We ran r2SCAN on HSE06 geometries on an aluminum dopant on a gallium site next to a gallium vacancy in GaN (charge -2, spin 1/2, about C1 symmetry, nucleus: Ga with 4 N at 1.92 to 1.96 Å, 1.92 Å from the atom with the most spin) and found that its quadrupole coupling eQVzz/h of ⁶⁹Ga is 13.9 MHz and its net spin on the atom (in its Voronoi cell) is -0.006 electrons.
We ran LAK on r2SCAN geometries on a Ga atom (neighbours O at 1.83, 1.85, 1.87 and 1.87 Å; nearest metal Zn at 2.82 Å; 4.46 Å from the defect) at an O vacancy (charge +1; the missing O was bonded to 1 Ga and 3 Zn; nearest metals Ga at 1.6 Å, Zn at 2.0 Å, Zn at 2.2 Å, Zn at 2.3 Å and Zn at 3.2 Å) in amorphous Ga-Zn oxide (Ga:Zn = 1:2) (remark: a learned potential made the glass; this form is never the stable one in HSE06) and found that its net s spin on the atom (in its PAW sphere) is 0.004 electrons, its net p spin on the atom (in its PAW sphere) is 0.004 electrons and its net d spin on the atom (in its PAW sphere) is 0.001 electrons.
We ran HISS + transition-state theory with a kT/h prefactor on a Si dangling bond (backed by two Si and one O) near the interface of SiO2 on Si(001) (model 3) (0.7 Å into the Si from interface 2, total charge +1, reaction: Si-H → bare Si + H in a nearby bond) (remark: one path at one site in one model; the same calculation in HSE06 missed its lab check) and found that its log10 of the zero-point-corrected reverse rate per second (at 125 °C) is 2.6 and its log10 of the zero-point-corrected reverse rate per second (at 400 °C) is 7.0.
When AlMe3 adsorbed on bare rutile TiO2(110) (coverage 0.87 per nm², intact) is calculated with ωB97M-V//r2SCAN+rVV10 (remark: not checked against measurements; partly dissociated, with a bond stretched by over 18%; depends on the slab's thickness; at best metastable, as a reacted form is lower in r2SCAN+rVV10), the adsorption energy (against half a free Al2Me6 molecule) is -1.18 eV.
When the fluorine-on-oxygen substitutional defect in amorphous indium-gallium-zinc oxide (In:Ga:Zn molar ratio of 10:1:1) (at an O site originally bonded to In at 2.08 Å, Zn at 2.09 Å, In at 2.11 Å, In at 2.52 Å, Fermi level at the conduction band minimum, against ½F2 and ½O2) is calculated with DFT-r2SCAN (remark: a learned potential made the glass; not checked against measurements; one site in one model; may include the glass's own relaxation), the formation energy (charge +1) is -1.76 eV.
When F_ads on free-standing monolayer puckered SnS is calculated with DFT-HSE06 (remark: such values missed their lab check), the transition level above valence band (+1/-1) is 0.93 eV, the transition level below conduction band (+1/-1) is 1.30 eV and the transition level relative to the vacuum level (+1/-1) is -4.28 eV.
We ran r2SCAN+rVV10 on the reaction NH2* + aniline → NHPh* + NH3 (surface group's replacement) on NH2/H-terminated Si(100)-(2×1) (one of each per dimer, all NH2 on the same side of the dimer row) (slab area 1.18 nm² per cell) and found that its change in the cell's outward dipole (at the transition state, from the surface before the step) is -0.02 e Å, its Hirshfeld charge of the reacting Si atom (at the transition state) is 0.18 e, its Hirshfeld charge of the reacting H atom (at the transition state) is 0.08 e and its change in the cell's outward dipole (after the step, with any gaseous product gone, from the surface before the step) is 0.00 e Å.
When gaseous Ru(acac)3 (acac: acetylacetonate) is calculated with PBE0-D3(BJ), the shortest Ru-O distance (centre to ligand) is 1.992 Å, the longest Ru-O distance (centre to ligand) is 2.015 Å, the intrinsic atomic orbital charge on the central Ru is 1.28 e and the Bader charge on the central Ru is 1.72 e.
We ran ωB97M-V//ωB97X-D3(BJ) on the electron-induced loss of a singly charged chlorine cation from gas-phase TiF3Cl leaving neutral TiF3 and 2 free electrons (remark: not checked against measurements) and found that its thermochemical threshold energy at 0 K is 16.88 eV.
When a freestanding (100)-oriented antipolar Pbca ZrO2 thin film with a thickness of 6 cation layers (hkl in the 10.1 × 5.3 × 5.1 Å cell setting, 2 HF/27 Å² adsorbed on each face) is calculated with PBEsol on r2SCAN+rVV10 geometries (remark: not checked against measurements), the surface energy (mean of both faces, relative to the crystal and free HF at 0 K) is -0.8 J/m2, the energy relative to the bulk monoclinic (P21/c) phase and free HF at 0 K is -188.5 meV per cation, the energy of the crystal that it was cut from relative to the bulk monoclinic (P21/c) phase is 41.0 meV per cation and the energy change from the bare film (per HF taken up, negative if favorable) is -2.130 eV.
When MoCl5 on an initially clean (110) surface of NiAl (associative (non-dissociative) adsorption at 1.08 nm⁻²) is calculated with vdW-DF2, the shortest bond from adsorbate Mo to surface Ni is 2.77 Å.
When rutile-phase TiO2 containing 1 N and 1 F in place of O atoms per 16 formula units (lowest arrangement found, stress-free, space group Fmm2, the ideal rutile cell's axes a ≤ b) is calculated with r2SCAN+rVV10 (remark: not checked against measurements; functionals disagree on how polar it is; undoped rutile TiO2 comes out much too soft; includes local shifts around the defects), the mean polar displacement of Ti along a is 0.008 Å, the mean polar displacement of Ti along b is 0.008 Å and the mean polar displacement of Ti along c is 0.000 Å.
We ran HSE06 (partly with r2SCAN force constants) + T-matrix and Boltzmann transport on a zinc dopant on a beryllium site in α-BeO (charge state -2, free-carrier scattering neglected, defect concentration 1 × 10²⁰ cm⁻³, T = 300 K, RTA) (remark: the same calculation in r2SCAN missed its lab check on dopants that give free carriers; the defect's scattering is probably a little low) and found that its phonon frequency (below which 50% of the heat is carried) is 8.9 THz and its phonon mean free path (below which 50% of the heat is carried) is 29 nm.
When the gas-phase dissociative electron attachment e⁻ + NbOBr → NbO⁻ + Br is calculated with PBE0-D3(BJ)//ωB97X-D3(BJ) (remark: not checked against measurements), the thermochemical threshold energy at 0 K is 2.88 eV.
We ran r2SCAN on r2SCAN+rVV10 geometries on a Hf atom (in C6H20Hf2N3O3; bonded to 3 O, and to 2 O of the surface) of the adsorbed product of the step Hf-O-H* + Hf(NMe2)4 → Hf-O-Hf(NMe2)3* + HNMe2 (earlier: HfCl4 binds at O-H and loses Cl as HCl, then H2O replaces the grafted group's Cl with OH, releasing HCl (three times)) on hydroxylated α-cristobalite SiO2(101) (single silanols, 4.9 OH/nm²) (surface concentration Γ = 0.61 nm⁻²) (remark: the product may have lower forms; less sure, as electrons probably drifted into a level that the hole pulls down) and found that its Bader charge of Hf (with the core hole, counting its charge) is 2.75 e and its adsorbate's gain of Bader electrons with the core hole (which overstates the charge transfer) is 0.29.
We ran DD-RSH-CAM on an arsenic dopant on a carbon site in orthorhombic Si2CN4 in Aea2, #41 (remark: a lower state may be missing; this method missed its lab check) and found that its transition level above valence band (0/-1) is 2.89 eV and its transition level below conduction band (0/-1) is 4.58 eV.
When cubic W in Im-3m, #229 (biaxial tension, εxx = εyy, σzz = 0, z ⊥ (100)) is calculated with RPBE, the mean in-plane true stress (at 9% biaxial strain) is 31.0 GPa, the mean in-plane true stress (at 9.5% biaxial strain) is 30.2 GPa and the mean in-plane true stress (at 10% biaxial strain) is 27.3 GPa.
We ran r2SCAN+rVV10 + harmonic transition-state theory on rescaled r2SCAN geometries and vibrations on O(i) migration in cubic Mo3Al in Pm-3n, #223 (remark: not checked against measurements) and found that its log10 of the diffusivity in m²/s (100 °C) is -12.6, its log10 of the diffusivity in m²/s (400 °C) is -10.0, its log10 of the diffusivity in m²/s (800 °C) is -8.8, its activation energy of diffusion (Arrhenius slope at 400 °C) is 0.43 eV and its log10 of the diffusion prefactor D0 in m²/s (400 °C) is -6.7.
We ran ωB97M-V//r2SCAN+rVV10 on the reaction pyridine → C5H5N(H)* (in which the surface's O-H bond parts, with what it took from the surface in brackets) on amorphous WO3 with 4.1 × 10¹⁴ OH/cm² (model of W native oxide) (simulation cell cross-section 1.46 nm²) (remark: not checked against measurements; one patch of a glass that a learned potential made) and found that its reaction energy (from the separated reactants to the adsorbed products) is -1.41 eV.
When the gas-phase dissociative electron attachment e⁻ + BCl(NMe3) → BCl⁻ + NMe3 is calculated with ωB97M-V//ωB97X-D3(BJ) (remark: not checked against measurements), the thermochemical threshold energy at 0 K is 0.64 eV.
We ran CCSD(T)//ωB97X-D3(BJ) on the gas-phase dissociative electron attachment e⁻ + SeH(NMe2) → Se(NMe2) + H⁻ (remark: not checked against measurements) and found that its thermochemical threshold energy at 0 K is 2.05 eV.
We ran LDA on r2SCAN+rVV10 geometries on a polar o-phase (Pca21) HfO2 (001) film with 6 layers of metal ions and vacuum on both sides (polar axis c, 1×2 cell, with 2 × (OH⁻ added on the positive face and H⁺ added on the negative face), doped with 1 N for O and 1 F for O per 52 Å² cell, dopants in the outermost cation layer at the polarization's positive face) (remark: not checked against measurements; includes a lasting rearrangement of the host) and found that its solution energy (taking up HF and NH3 and giving off H2O) is 0.686 eV per N.
We ran PBE0-D3(BJ)//ωB97X-D3(BJ) on the gas-phase dissociative ionization e⁻ + TeHCl → TeCl⁺ + H + 2 e⁻ (remark: not checked against measurements) and found that its thermochemical threshold energy at 0 K is 11.33 eV.
We ran LAK on r2SCAN geometries on an O atom (bonded to 1 In, 1 Ga and 1 Zn; to 1 In, 1 Ga and 2 Zn without the defect; 3.66 Å from the defect) at an O vacancy (charge +2; the missing O was bonded to 1 Ga and 2 Zn; nearest metals Zn at 1.9 Å, Ga at 2.1 Å, Zn at 2.6 Å, Zn at 2.8 Å and Zn at 3.3 Å) in amorphous InGaZnO4 (remark: such values missed their lab check; a learned potential made the glass) and found that its quadrupole coupling C_Q of ¹⁷O is 3.41 MHz.